Computed values

With optB88-vdW//r²SCAN+rVV10, we obtain for the reaction [C6H6N]* + MoCl5 → Cl* + [C6H6N]MoCl4 at a full inhibitor layer of aniline (bound by aniline + OH* → C6H6N* + H2O; 4.5 per nm²) on amorphous Al<sub>2</sub>O<sub>3</sub> with 7.2 OH per 100 Å² of surface (surface cell area 1.11 nm²) (remark: not checked against measurements; one patch of a glass that a learned potential made; the slab has a lower form) a reaction energy from the separated reactants to the separated products of -0.20 eV.
With optB88-vdW//rev-vdW-DF2, we obtain for CFO* → CF* + O* on Rh(111) (remark: not checked against measurements) a ΔE<sub>rxn</sub> (species adsorbed separately) of -0.21 eV.